Computed values

WC-type MoN (P-6m2), (11-20) facet, d<sub>slab</sub> = 4.3 Å by PBE => electron work function 4.08 eV [measured: MoN (phase not stated): work function 5.33 eV (capacitor top electrode material)]
HfTiN (Pmn2<sub>1</sub>), (100) facet, d<sub>slab</sub> = 7.8 Å by PBE => electron work function 3.20 eV
Ge<sub>4</sub>SiC<sub>3</sub> (P3m1), (11-20) facet, d<sub>slab</sub> = 8.4 Å by PBE => electron work function 4.50 eV
W2Si3Ge (Amm2), (010) surface, 4.6 Å film by PW91 => electron work function 4.68 eV
1T-PtSe<sub>2</sub> (P-3m1), isolated sheet, 5-layer by PBE+D3(BJ) => electron work function 4.79 eV
ZrCu<sub>2</sub>Cd (Fm-3m), (110) facet, d<sub>slab</sub> = 6.8 Å by PBE => electron work function 4.09 eV
Hf3CN2 (I4/mmm), (110) surface, 6.9 Å film by rev-vdW-DF2 => electron work function 2.98 eV
CaAu<sub>2</sub>Cd, (110) thin film, film thickness ~7 Å by r2SCAN => electron work function 3.51 eV
AuIn (P4/mmm), (110) facet, d<sub>slab</sub> = 5.3 Å by PBE => electron work function 4.30 eV
Cu<sub>2</sub>As (P4/nmm), (100) facet, d<sub>slab</sub> = 9.6 Å by LDA => electron work function 5.08 eV
RhO<sub>2</sub> (P4<sub>2</sub>/mnm), (001) facet, d<sub>slab</sub> = 4.7 Å by PBE => electron work function 5.36 eV
B2 ScAg (Pm-3m), (110) facet, d<sub>slab</sub> = 14.6 Å by LDA => electron work function 3.87 eV
Co<sub>2</sub>Cu (P2/m), (001) facet, d<sub>slab</sub> = 18.2 Å by PBEsol => electron work function 5.02 eV
NiSn (Pnma), (110) surface, 9.6 Å film by r2SCAN+rVV10 => electron work function 4.52 eV
FePt<sub>2</sub>Ni (P4/mmm), (110) facet, d<sub>slab</sub> = 7.7 Å by PBE => electron work function 5.05 eV
Fe<sub>2</sub>CoNi (P4/mmm), (110) facet, d<sub>slab</sub> = 6.2 Å by PBE => electron work function 4.77 eV
TaPtS<sub>3</sub>Se, isolated sheet by r2SCAN => electron work function 4.97 eV
Mn<sub>3</sub>Ir (P6<sub>3</sub>/mmc), (10-10) facet, d<sub>slab</sub> = 8.8 Å by PBE (remark: doubtful) => electron work function 4.84 eV
MnP-type NiSi, (001) facet, d<sub>slab</sub> = 8.4 Å by PBE => electron work function 4.53 eV [measured: NiSi (Pnma): work function 4.84 eV]
LiBaBi (P-6m2), (11-20) surface, 4.9 Å film by PBE => electron work function 1.92 eV
ThSi2-type BaGe<sub>2</sub> (I4<sub>1</sub>/amd), (110) facet, d<sub>slab</sub> = 8.3 Å by BLYP => electron work function 2.49 eV
TaSn<sub>2</sub>S<sub>3</sub>Se<sub>3</sub> (Cm), isolated sheet, 2-layer by r2SCAN+D3(BJ)+SOC (remark: doubtful) => electron work function 5.52 eV
Au<sub>5</sub>CuSn<sub>6</sub> (P-3m1), (10-10) facet, d<sub>slab</sub> = 3.7 Å by PBEsol => electron work function 4.40 eV
SnSiO<sub>4</sub>, (010) thin film, ~10 Å thick ({110} of the parent tetragonal lattice), outermost O replaced by S by PBEsol => electron work function 5.51 eV